DFT results

At the r²SCAN+rVV10 with spin–orbit coupling level, substitutional defect Hf_Se in an unsupported 1T-HfSe₂ sheet one monolayer thick (remark: such values missed their lab check) shows a charge-state transition level (2+/+) referenced to the VBM of 0.17 eV, a charge-state transition level (2+/+) under the CBM of 0.61 eV, a (+2/+1) charge transition level relative to the vacuum level of -5.54 eV, a charge-state transition level (-/2-) referenced to the VBM of 1.23 eV, a charge-state transition level (-/2-) under the CBM of -0.45 eV and a (-1/-2) charge transition level relative to the vacuum level of -4.48 eV. At the HSE06 (relaxed in HSE06) level, N on O's site in amorphous In-Ga-Zn oxide (In:Ga:Zn = 10:1:1) (at an O site originally bonded to In at 2.08 Å, Zn at 2.09 Å, In at 2.11 Å, In at 2.52 Å) (remark: a learned potential made the glass; not checked against measurements, and a related check on crystals missed; one site in one model; may include the glass's own relaxation) shows a charge-state transition level (+/-) referenced to the VBM of 1.58 eV. At the r²SCAN+rVV10 with spin–orbit coupling level, Au adatom on a freestanding 1T-phase SnSe₂ monolayer (remark: such values missed their lab check) shows a charge-state transition level (+/0) referenced to the VBM of 0.64 eV, a charge-state transition level (+/0) under the CBM of 0.43 eV and a (+1/0) charge transition level relative to the vacuum level of -5.65 eV. At the rev-vdW-DF2 level, a missing Sn atom in free-standing puckered monolayer SnSe (remark: depends on the cell's size; one charge is never the lowest in HSE06 (negative U); such values missed their lab check) shows a charge-state transition level (0/-) referenced to the VBM of -0.08 eV, a charge-state transition level (0/-) under the CBM of 1.09 eV and a (0/-1) charge transition level relative to the vacuum level of -4.61 eV. At the HISS level, a complex of an As dopant on a Si site and a H interstitial defect in α-quartz silicon dioxide (P3₂21, #154) (spin state with total moment 0 μB for defect charge 0 and 1 μB for defect charge -1) (remark: it has rearranged away from the named sites; one charge is never the lowest (negative U); this method missed its lab check) shows a charge-state transition level (0/-) referenced to the VBM of 7.97 eV and a charge-state transition level (0/-) under the CBM of 1.00 eV. At the HSE06 level, Mo on Si's site in 4H-SiC (P63mc) (on the quasi-cubic site of Si, net spin 0 μB at charge +2 and 1 μB at charge +1) shows a charge-state transition level (2+/+) referenced to the VBM of 0.55 eV and a charge-state transition level (2+/+) under the CBM of 2.59 eV. At the r²SCAN with HSE06 band edges level, an Ag dopant on a Ge site in zinc-blende Ge₀.₅Si₀.₅ (remark: less sure for a partly filled d or f shell) shows a charge-state transition level (0/-) referenced to the VBM of 0.59 eV and a charge-state transition level (0/-) under the CBM of 0.50 eV. According to DD-RSH-CAM, a C dopant on an O site in B-niobia (C2/c, #15) (site 8f (2 × Nb, mean bond length 1.94 Å)) has a charge-state transition level (+/2-) referenced to the VBM of 3.95 eV and a charge-state transition level (+/2-) under the CBM of 1.02 eV. According to DD-RSH-CAM + a hydrogenic model with r²SCAN's band mass, Si on Te's site in trigonal Te (P3121) (remark: an unsure finite-size correction; not converged with the cell's size; spin-orbit coupling matters here, and is left out; this method missed its lab check) has a charge-state transition level (0/-) referenced to the VBM of 0.00 eV and a charge-state transition level (0/-) under the CBM of 0.44 eV. According to G0W0@r²SCAN + r²SCAN relaxation energies, a C dopant on an O site in rock-salt magnesia (remark: the host's gap may be too narrow; a doubtful quasiparticle; not converged with the cell's size; not checked against measurements) has a charge-state transition level (-/2-) referenced to the VBM of 5.85 eV. At the HSE06 level, a Ta interstitial defect in rutile (titania) (remark: a lower state may be missing; spin-orbit coupling matters here, and is left out; a less sure level; less sure for a partly filled d or f shell; the host's gap is unsure; the guest may have taken a host atom's site; this method missed its lab check) shows a charge-state transition level (4+/3+) referenced to the VBM of 3.37 eV and a charge-state transition level (4+/3+) under the CBM of 0.04 eV. According to HSE06, interstitial Fe inside the layer in free-standing monolayer 2H-WS2 (remark: the same atoms are lower as another defect; such values missed their lab check) has a charge-state transition level (2+/+) referenced to the VBM of -0.40 eV, a charge-state transition level (2+/+) under the CBM of 2.76 eV, a (+2/+1) charge transition level relative to the vacuum level of -6.51 eV, a charge-state transition level (+/-) referenced to the VBM of 1.41 eV, a charge-state transition level (+/-) under the CBM of 0.95 eV and a (+1/-1) charge transition level relative to the vacuum level of -4.71 eV. At the HSE06 level, a Zn dopant on a Li site in trigonal LN (remark: the host's gap is unsure; this method missed its lab check) shows a charge-state transition level (+/0) referenced to the VBM of 4.71 eV and a charge-state transition level (+/0) under the CBM of 0.52 eV. According to HSE06, a Nb dopant on an In site in zinc-blende indium(III) phosphide (F4̄3m, #216) (remark: less sure for a partly filled d or f shell; a charge may not be stable) has a charge-state transition level (2+/+) referenced to the VBM of 0.20 eV and a charge-state transition level (2+/+) under the CBM of 1.22 eV. According to HSE06, interstitial Al in β-Si3N4 (P63/m) (remark: a lower state may be missing; the guest may have taken a host atom's site; the host's gap may be too narrow; this method missed its lab check) has a charge-state transition level (+/0) referenced to the VBM of 3.11 eV, a charge-state transition level (+/0) under the CBM of 2.66 eV, a charge-state transition level (0/-) referenced to the VBM of 4.14 eV, a charge-state transition level (0/-) under the CBM of 1.62 eV, a charge-state transition level (-/3-) referenced to the VBM of 4.95 eV and a charge-state transition level (-/3-) under the CBM of 0.81 eV. At the HSE06 level, a N interstitial defect in diamond (carbon) (charge-state-specific ground-state geometry) shows a charge-state transition level (+/0) referenced to the VBM of 0.71 eV, a rate of change with pressure of E_T − E_V for the (+1/0) level of 0 meV/GPa and a d[E_C − ε(+1/0)]/dP of 5 meV/GPa. According to DD-RSH-CAM, a B dopant on an O site in ferroelectric orthorhombic hafnium dioxide (Wyckoff 4a site, coordinated by 3 Hf and 1 O, mean neighbour distance 2.21 Å) (remark: an unsure finite-size correction) has a charge-state transition level (5+/3+) referenced to the VBM of 4.28 eV and a charge-state transition level (5+/3+) under the CBM of 2.82 eV. At the r²SCAN+rVV10 with spin–orbit coupling level, Cu on Pt's site in free-standing monolayer 1T-PtSe2 (remark: such values missed their lab check) shows a charge-state transition level (+/0) referenced to the VBM of -0.27 eV, a charge-state transition level (+/0) under the CBM of 1.67 eV, a (+1/0) charge transition level relative to the vacuum level of -6.02 eV, a charge-state transition level (0/-) referenced to the VBM of 0.75 eV, a charge-state transition level (0/-) under the CBM of 0.65 eV and a (0/-1) charge transition level relative to the vacuum level of -5.00 eV. According to HSE06, a Cr dopant on a Ga site in zinc-blende gallium(III) phosphide (F4̄3m, #216) (remark: less sure for a partly filled d or f shell; this method missed its lab check) has a charge-state transition level (+/0) referenced to the VBM of 0.22 eV, a charge-state transition level (+/0) under the CBM of 2.04 eV, a charge-state transition level (0/-) referenced to the VBM of 1.00 eV and a charge-state transition level (0/-) under the CBM of 1.26 eV. Measurements on GaP (F-43m) find a defect level above the valence band of 0.5 eV (for Cr, donor (0/+), substitutional on cation site) and a defect level above the valence band of 1.13 eV (for Cr, acceptor, neutral to singly ionized, substitutional metal site). Measurements on GaP (zincblende, F-43m) find a defect level below the conduction band of 1.2 eV (for Cr, deep acceptor). According to rev-vdW-DF2, Cu adatom on free-standing monolayer 2H-MoTe₂ (remark: the same atoms are lower as another defect; such values missed their lab check) has a charge-state transition level (+/0) referenced to the VBM of 0.61 eV, a charge-state transition level (+/0) under the CBM of 0.50 eV and a (+1/0) charge transition level relative to the vacuum level of -4.47 eV. At the DD-RSH-CAM level, a S dopant on an O site in β-gallia (C2/m, #12) (4i site, CN = 3 (Ga), mean d = 1.91 Å) (remark: an unsure finite-size correction; the host's gap may be too wide) shows a charge-state transition level (6+/2+) referenced to the VBM of 2.46 eV and a charge-state transition level (6+/2+) under the CBM of 3.29 eV. At the G0W0@r²SCAN + r²SCAN relaxation energies level, W on Hf's site in HfZrO4 (P21) (an ordered alloy) (remark: spin-orbit coupling matters here, and is left out; less sure for a partly filled d or f shell; a charge may not be stable; the host's gap may be too narrow; not converged with the cell's size; not checked against measurements) shows a charge-state transition level (3-/4-) referenced to the VBM of 5.09 eV. According to DD-r²SCAN, O on N's site next to a vacancy of Si in Si2N2O (Cmc21) (in its lowest form at each charge) (remark: not checked against measurements) has a charge-state transition level (0/-) referenced to the VBM of 2.85 eV, a rate of change with pressure of E_T − E_V for the (0/-1) level of 14 meV/GPa and a d[E_C − ε(0/-1)]/dP of 49 meV/GPa. At the r²SCAN with HSE06 band edges + a hydrogenic model with r²SCAN's band mass level, an Au interstitial defect in bixbyite indium sesquioxide (Ia3̄, #206) (remark: a lower state may be missing; spin-orbit coupling matters here, and is left out; less sure for a partly filled d or f shell; the host's gap may be too narrow) shows a charge-state transition level (+/0) referenced to the VBM of 2.58 eV and a charge-state transition level (+/0) under the CBM of 0.03 eV.